Calculated properties

Compound  Symmetry  Theory  Remark  E_mix (ref. Li₂O and Na₂O, both Fm3̄m) [meV per atom]
ordered Na₁.₂₅Li₀.₇₅O  P4̄3m  LDA  doubtful: the cell and its end members may not have kept one structure  114.9